{"formula": "LaY₃Zr₄O₁₄", "sg": "No. 166", "xc": "HSE06", "calculated E_gap [eV]": 4.70}
{"formula": "(100)-oriented SnGe₃ surface", "sg": "No. 5", "case": "H-capped slab of thickness 10.4 Å", "xc": "LDA", "calculated E_gap [eV]": 0.57}
{"formula": "(100)-oriented CuAl2-type Ta₂Ni surface", "case": "12.3 Å thick film", "measured": "bulk Ta2Ni (C16, I4/mcm): band gap 0 eV (a metal, no gap)", "xc": "HSE06", "calculated E_gap [eV]": 0.00}
{"formula": "(100)-oriented TaNb₂Ge₂ surface", "sg": "No. 127", "case": "6.8 Å thick film", "xc": "HSEsol", "calculated E_gap [eV]": 0.00}